{"compound": "single Pd adatom on the W(211) surface", "method": "RPBE", "remark": "the same calculation in r2SCAN+rVV10 missed its lab check on barriers", "hopping diffusion barrier in the easiest direction [eV]": 0.276, "hopping diffusion barrier in the second easiest direction [eV]": 0.813}
{"compound": "amorphous In-Zn-O with In:Zn = 1:3", "system": "Zn atom (bonded to 3 O and 1 H; to 4 O without the defect; 1.75 Å from the defect) at an O vacancy holding one H (charge +1; as H on metal; the missing O was bonded to 4 Zn; nearest metals Zn at 1.7 Å, Zn at 2.0 Å, Zn at 2.4 Å, Zn at 2.6 Å and Zn at 3.4 Å)", "method": "r2SCAN meta-GGA", "remark": "not checked against measurements; a learned potential made the glass; includes a lasting rearrangement of the glass; without the cell's charged background, about 0.2 eV higher per unit of positive charge; with the core hole its sign may differ", "initial-state Zn 1s binding-energy shift (relative to its element's mean in the defect-free film) [eV]": 0.75, "initial-state Zn 1s binding-energy shift (relative to the same atom without the defect) [eV]": 0.86}
{"compound": "reaction (EtCp)* → cyclo[C(CHCH3)CHCHCHCH]* + H* on Si-terminated CoSi2(111)", "method": "optB88-vdW//rev-vdW-DF2", "remark": "not checked against measurements", "reaction energy (each species adsorbed separately) [eV]": -0.06}
{"compound": "amorphous Si2N2O with 1.7 NH2, 3.4 OH and 3.4 NH per nm²", "system": "band of the N-H stretch of NH bonded to two Si (2 modes per cell), 1.2 nm² cell", "method": "rev-vdW-DF2", "remark": "not checked against measurements; one small patch, and a learned potential made the glass", "infrared intensity (per cell, field normal to the surface) [km/mol]": 32}
{"compound": "C-substituted ZrO2 (monoclinic, P21/c) with a C cation fraction of 12.5%", "system": "cell and ions relaxed to zero stress, single Zr28C4O64 SQS cell", "method": "DFT (PBEsol)", "remark": "not checked against measurements", "shortest edge of the pseudocubic cell [Å]": 5.145, "middle edge of the pseudocubic cell [Å]": 5.202, "longest edge of the pseudocubic cell [Å]": 5.335}
{"compound": "free-standing HfO2 slab (parent phase: polar orthorhombic Pca21, orientation: (011), cation layers: 8)", "system": "polar axis along c, each face with 3 extra O in peroxide form per 37 Å² surface cell", "method": "r2SCAN+rVV10", "remark": "not checked against measurements; includes the effect of the field from its faces' net charge", "excess stress per face along the cell's 5.22 Å edge (positive if tensile) [N/m]": -2.49, "excess stress per face perpendicular to the cell's 5.22 Å edge (positive if tensile) [N/m]": -0.09, "magnitude of the shear excess stress per face along the cell's 5.22 Å edge [N/m]": 0.71}
{"compound": "amorphous In-Ga-Zn-O (In:Ga:Zn = 1:3:2)", "system": "Ga atom (neighbours O at 1.84, 1.92, 1.96 and 1.99 Å; H at 1.80 Å; nearest metal Zn at 2.87 Å; 1.8 Å from the defect) at an O vacancy holding one H (charge +1; as H on metal; the missing O was bonded to 2 In and 1 Ga; nearest metals Ga at 1.8 Å, In at 2.1 Å, In at 2.2 Å, Ga at 3.1 Å and Ga at 3.2 Å)", "method": "LAK ΔSCF on r2SCAN geometries", "remark": "not checked against measurements; a learned potential made the glass; without the cell's charged background, about 0.2 eV higher per unit of positive charge", "core-level Ga 2p binding-energy shift (relative to its element's mean in the defect-free film) [eV]": 0.80}
{"compound": "Al3Nb", "space_group": "I4/mmm", "system": "substitutional titanium impurity at the aluminum site (Ti_Al), Al sublattice 4d, Strukturbericht D0_22", "method": "r2SCAN + defect scattering theory", "remark": "not checked against measurements; only the initial slope, as a whole at.% may add far less; may not be converged with the cell's size", "residual resistivity in the dilute limit (averaged over directions) [μΩ cm per at.%]": 41.0, "residual resistivity in the dilute limit (along a) [μΩ cm per at.%]": 33.9, "residual resistivity in the dilute limit (along c) [μΩ cm per at.%]": 55.3}
{"compound": "amorphous In-Ga-Zn-O (In:Ga:Zn = 1:1:4)", "system": "O atom (bonded to 1 In and 3 Zn; 3.99 Å from the defect) at an O vacancy (charge +2; the missing O was bonded to 1 In, 1 Ga and 1 Zn; nearest metals Ga at 1.9 Å, In at 2.1 Å, Zn at 2.3 Å, Zn at 3.2 Å and Zn at 3.3 Å)", "method": "r2SCAN meta-GGA", "remark": "not checked against measurements; a learned potential made the glass; includes a lasting rearrangement of the glass; without the cell's charged background, about 0.2 eV higher per unit of positive charge; with the core hole its sign may differ", "initial-state O 1s binding-energy shift (relative to its element's mean in the defect-free film) [eV]": 0.00, "initial-state O 1s binding-energy shift (relative to the same atom without the defect) [eV]": 0.22}
{"compound": "GaN", "system": "aluminum interstitial (Al_i), +3 charge state, 1 × 10²⁰ defects per cm³, excluding phonon scattering by free carriers", "method": "PBEsol (partly with r2SCAN force constants) + T-matrix and Boltzmann transport", "remark": "the same calculation in r2SCAN missed its lab check on dopants that give free carriers; the defect's scattering is probably a little low", "mean phonon-defect scattering rate from the force-constant change alone (1 THz) [ns⁻¹]": 0.31, "mean phonon-defect scattering rate from the force-constant change alone (1.5 THz) [ns⁻¹]": 1.9, "mean phonon-defect scattering rate from the force-constant change alone (2 THz) [ns⁻¹]": 8.6, "mean phonon-defect scattering rate from the force-constant change alone (3 THz) [ns⁻¹]": 110, "mean phonon-defect scattering rate from the force-constant change alone (4 THz) [ns⁻¹]": 140, "mean phonon-defect scattering rate from the force-constant change alone (6 THz) [ns⁻¹]": 140}
{"compound": "amorphous In-Ga-Zn-O (In:Ga:Zn = 4:2:3)", "system": "Zn atom (bonded to 5 O; 2.38 Å from the defect) at interstitial H (charge +1; as a hydroxyl; nearest metals Zn at 2.4 Å, In at 2.5 Å, Zn at 2.5 Å, In at 2.6 Å and In at 2.6 Å)", "method": "r2SCAN meta-GGA", "remark": "such values missed their lab check; a learned potential made the glass", "quadrupole coupling C_Q of ⁶⁷Zn [MHz]": -19.3, "field-gradient asymmetry η": 0.36}
{"compound": "the gas-phase dissociative electron attachment e⁻ + SnF3Br → SnF3 + Br⁻", "method": "PBE0-D3(BJ)//ωB97X-D3(BJ)", "remark": "not checked against measurements", "thermochemical threshold energy at 0 K [eV]": -0.25}
{"compound": "Sc3PbC", "space_group": "Pm-3m", "system": "r2SCAN lattice parameters and atomic positions", "method": "PBEsol + Boltzmann transport with a constant mean free path", "remark": "the same calculation in r2SCAN missed its lab check", "apparent carrier density from the size of the mean Hall coefficient at 295 K [×10²² cm⁻³]": 1.45, "Hall mobility at 295 K per nm of mean free path [cm²/(V s)]": 2.12}
{"compound": "freestanding 1T-PtSe2 monolayer with one Bi adatom", "method": "HSE06 hybrid DFT", "remark": "depends on the cell's size; a hybrid suits the metal reservoir poorly; not checked against measurements", "formation energy when neutral (from solid Bi) [eV]": 1.60}
{"compound": "amorphous-phase InGaZnO4", "system": "O atom (bonded to 2 In and 1 Ga; 3.50 Å from the defect) at interstitial H (charge -1; as a hydroxyl; nearest metals Zn at 2.3 Å, Ga at 2.3 Å, Ga at 2.5 Å, Ga at 2.6 Å and Zn at 2.9 Å)", "method": "r2SCAN meta-GGA", "remark": "such values missed their lab check; a learned potential made the glass; it may ionize in a larger cell; metals trap two of the electrons, and in HSE06 such forms are almost never as stable as charge +1", "quadrupole coupling C_Q of ¹⁷O [MHz]": 4.17, "field-gradient asymmetry η": 0.64}
{"compound": "gaseous Si5H12⁺", "system": "doublet, cation of: neopentasilane", "method": "ωB97X-D3(BJ)", "shortest Si-Si distance (center to ligand) [Å]": 2.340, "longest Si-Si distance (center to ligand) [Å]": 2.423, "smallest Si-Si-Si angle (at the central atom) [degrees]": 77, "largest Si-Si-Si angle (at the central atom) [degrees]": 124}
{"compound": "(101) surface of α-cristobalite SiO2 with Si-CH3 groups at a coverage of 4.9 nm⁻²", "system": "O atom (in C5H8O2; bonded to C, and to Si of the surface; accepting an H bond from O) of reacted acetylacetone (enol) (turned into C6H11O2 (with CH3 from the slab, on Si)), θ = 0.61 nm⁻²", "method": "PBEsol ΔSCF on r2SCAN+rVV10 geometries", "remark": "its lab check passed, but had no case like this; other products may be lower", "core-level O 1s binding energy (from the vacuum level of the adsorbate-free surface, calibrated to one measured line) [eV]": 536.86, "core-level O 1s binding-energy shift (relative to the substrate's own line) [eV]": 0.06}
{"compound": "S adatom on clean RuAl(110)", "system": "θ = 1.00 nm⁻²", "method": "rev-vdW-DF2", "remark": "the same calculation in r2SCAN+rVV10 missed its lab check", "adsorption energy (negative if bound) [eV]": -5.39}
{"compound": "gaseous Ir(cyclo[C(CH2CH2)CHCHCHCH])(chd)", "system": "chd: 1,3-cyclohexadiene", "method": "ωB97M-V//ωB97X-D3(BJ)", "ground-state spin multiplicity": 2}
{"compound": "Mo", "space_group": "Im-3m", "system": "diffusion of interstitial argon", "method": "RPBE on rescaled r2SCAN geometries", "remark": "not checked against measurements", "migration barrier for diffusion in three dimensions (without zero-point energy) [eV]": 0.18, "migration barrier for diffusion in three dimensions (with zero-point energy from r2SCAN) [eV]": 0.16}
{"compound": "dissociation of IrF3Cl into IrF3 and Cl in the gas phase", "method": "B2GP-PLYP-D3(BJ)//ωB97X-D3(BJ)", "remark": "not checked against measurements", "bond dissociation energy at 0 K [eV]": 2.89}
{"compound": "the reaction SiClI2* → SiI2* + Cl* on Si-terminated ZrSi2(021) (axes c < a < b)", "method": "RPBE//rev-vdW-DF2", "remark": "the saddle has no imaginary mode on a rigid slab; the surface itself rearranges; the saddle is mainly another motion than the bond's breaking", "activation barrier from the adsorbed reactant [eV]": 0.54}
{"compound": "dissociation of gas-phase AlH2(NH3)⁺ into AlH(NH3)⁺ and H", "method": "ωB97M-V//ωB97X-D3(BJ)", "remark": "not checked against measurements", "dissociation energy at 0 K [eV]": 3.58}
{"compound": "amorphous In-Ga-Zn oxide (In:Ga:Zn = 2:1:1)", "system": "O atom (bonded to 2 In and 2 Zn; 2.37 Å from the defect) at an O vacancy (charge +2; the missing O was bonded to 2 In and 1 Zn; nearest metals In at 2.2 Å, Zn at 2.4 Å, In at 2.4 Å, In at 3.1 Å and Zn at 3.2 Å)", "method": "LAK on r2SCAN geometries", "remark": "such values missed their lab check; a learned potential made the glass", "quadrupole coupling C_Q of ¹⁷O [MHz]": 2.73}